monoclinic HfO2 (P21/c), Cu on Hf's site, net spin 1 μB at charge 0 and 2 μB at charge -1, in a metastable form at charge -1 by DD-r2SCAN (remark: the same atoms are lower as another defect; such values missed their lab check) -> emission FWHM at 0 K for electron capture in charge state 0 0.58 eV
beta-trisilicon tetranitride, vacancy-germanium pair (V_N–Ge_Si), on the N site with 3 Si neighbours at a mean 1.74 Å, net spin 1 μB at charge -2 and 0 μB at charge -3, in a metastable form at charge -2 by DD-r2SCAN (remark: it has rearranged away from the named sites; such values missed their lab check) -> emission FWHM at 0 K for electron capture in charge state -2 0.56 eV